crystal, symmetry, system, functional, remark, result
ordered LiIn0.5Al0.5Se0.75S1.25, P1, -, CAM-B3LYP, -, calculated energy band gap 6.34 eV
Ti3Ag3Au, Cmmm, (010) in-plane biaxial strain of -2.4%, r2SCAN, -, net magnetic moment μ 0.13 μ_B/atom
Ti3CrAl2C2, P3m1, -, BEEF-vdW, "doubtful: the average over energy may be far from the value at the Fermi level itself, and can even change the other way", density of states within about 0.2 eV of the Fermi energy 0.461 states/eV per atom
Ga4Al2AsSb5, C2, +0.5% biaxial strain in the (001) plane, PBEsol, -, hole conductivity effective mass (directional harmonic mean) 0.071 m_e; elastic strain energy 0.361 meV/atom; half-trace of the in-plane stress tensor (compression negative) 0.510 GPa